r2SCAN on r2SCAN+rVV10 geometries predicts that a surface Ti atom (bonded to 5 O, and to O of the adsorbate; 1.6 Å below the adsorbate-free surface's top heavy atom) beside the adsorbed product of the step O-Ti(NMe2)3* + O3 → O-Ti(NMe2)2(NMeCH2-OOOH)* (earlier: Ti(NMe2)4 binds at O-H and loses NMe2 as HNMe2) on anatase TiO2(001) hydroxylated to 4.7 terminal OH groups/nm² (coverage 0.78 per nm²) (remark: the real surface's full reconstruction is left out; the product may have lower forms) has a Bader charge of Ti (ground state) of 2.33 e.
r2SCAN gives C_O-Ti_Hf in HfZrO4 (Pc) (polar orthorhombic phase, Hf and Zr in alternate (001) planes, charge +2, on the O site with 2 Hf at 2.04 to 2.13 Å and 1 Zr at 2.17 Å, atom: Ti with 6 O at 1.95 to 2.21 Å and 1 C at 1.98 Å, part of the defect) a Bader charge of Ti (ground state) of 2.09 e.
r2SCAN+rVV10 predicts that single Ti atom on suspended single-layer 1H-MoTe2 with one V_Te in the top face (where it lands from below) has a Bader charge of Ti of 1.01 e, a Hirshfeld moment of Ti of 2.17 μB, a net spin moment of 4 μB, a shortest Ti-Te distance of 2.68 Å and a shortest Ti-Mo distance of 3.33 Å.
r2SCAN gives S_C-Ti_Si in 4H-SiC (4H polytype, charge +2, on the C site with 4 Si at 1.89 Å and the Si site with 4 C at 1.88 to 1.89 Å, atom: Ti with 4 C at 1.97 to 2.25 Å, 1 S at 2.46 Å and 3 Si at 2.62 Å, part of the defect) a Bader charge of Ti (ground state) of 1.72 e.
r2SCAN on r2SCAN+rVV10 geometries predicts that a surface Ti atom (bonded to 5 N, and to Cl of the adsorbate; 0.1 Å below the adsorbate-free surface's top heavy atom; one of 2 alike) beside intact adsorbed SiCl2 on clean (100)-oriented TiN surface (coverage 0.86 per nm²) has a Bader charge of Ti (ground state) of 1.81 e and a Bader charge of Ti (with the core hole, counting its charge) of 1.44 e.
r2SCAN on r2SCAN+rVV10 geometries gives a Ti atom (bonded to 4 F, and to Ru of the surface) of intact adsorbed TiF4 on bare Ru(0001) (coverage 0.99 per nm²) a Bader charge of Ti (ground state) of 2.06 e, a Bader charge of Ti (with the core hole, counting its charge) of 1.73 e and an adsorbate's gain of Bader electrons with the core hole (which overstates the charge transfer) of 1.16.
r2SCAN predicts that Ti2AlC (P63/mmc) (MAX-phase structure) has a Bader charge of Ti (on the site beside 3 C) of 1.42 e, a Bader charge of Al (on the site beside 6 Ti and 6 Al) of -0.80 e and a Bader charge of C (on the site beside 6 Ti) of -2.04 e.
r2SCAN gives a Ti atom (bonded to 3 N at 1.98 to 2.11 Å, 2 O at 2.15 to 2.17 Å and 1 Cl at 2.35 Å; bonded to the added Cl; in the electrode's outer plane that the polarization points towards) at Cl on O's site (1.5 Å into the orthorhombic Hf0.5Zr0.5O2 from the electrode's outer plane that the polarization points towards) in a stack of TiN(111)/orthorhombic Hf0.5Zr0.5O2/TiN(111) stack with 5.6 additional O atoms per nm² (remark: one small model of the interface; the oxide has a head-to-head domain wall) a Bader charge of Ti (ground state) of 1.65 e.
r2SCAN on r2SCAN+rVV10 geometries predicts that a Ti atom (bonded to 4 Cl, and to 2 F of the surface) of intact adsorbed TiCl4 on AlN(0001) with 75% F coverage relative to the top-layer Al sites (coverage 1.00 per nm²) (remark: the slab has an unscreened polarization field; a bond of the surface opens) has a Bader charge of Ti (ground state) of 2.13 e.
r2SCAN on r2SCAN+rVV10 geometries gives a Ti atom (bonded to 4 Cl, and to O of the surface) of intact adsorbed TiCl4 on pristine monoclinic HfO2(001) (coverage 0.95 per nm²) (remark: the surface is metastable, as it has a lower form; at best metastable, as a reacted form is lower; less sure, as electrons probably drifted into a level that the hole pulls down) a Bader charge of Ti (with the core hole, counting its charge) of 1.79 e and an adsorbate's gain of Bader electrons with the core hole (which overstates the charge transfer) of 0.55.